Computed values

| Formula | Case | Method | Remark | Initial-state In 1s binding-energy shift (relative to its element's mean in the defect-free film) [eV] | Initial-state In 1s binding-energy shift (relative to the same atom without the defect) [eV] |
|---|---|---|---|---|---|
| amorphous In-Ga-Zn-O (In:Ga:Zn = 2:1:2) | In atom (bonded to 6 O; 3.04 Å from the defect) at interstitial H (charge -1; as a hydroxyl; nearest metals Zn at 2.4 Å, In at 2.5 Å, Zn at 2.7 Å, In at 2.9 Å and In at 3.0 Å) | r²SCAN | not checked against measurements; a learned potential made the glass; it may ionize in a larger cell; metals trap two of the electrons, and in HSE06 such forms are almost never as stable as charge +1; without the cell's charged background, about 0.2 eV higher per unit of positive charge; with the core hole its sign may differ | -0.05 | 0.17 |